DFT results

CuNiSe4 (space group C2/m) by r²SCAN => shortest Cu–Se bond length 2.37 Å, shortest Ni–Se bond length 2.39 Å
9R-barium iridium trioxide (space group R-3m) by HSE06 => calculated energy band gap 0.00 eV; vs measured: BaIrO3 (9R, C2/m): optical gap 0.15 eV (single crystal, approximate, gap opening below the 180 K magnetic transition)
SrNiZrS3 (space group Cmcm) by r²SCAN => density of states at the Fermi energy 0.12 per eV per atom
ordered ScPtGa1.5Al0.5 (space group Cm) by r²SCAN => colour parameter L* 77, CIE a* 2, CIELAB yellow-blue coordinate b* 3, chroma C* 4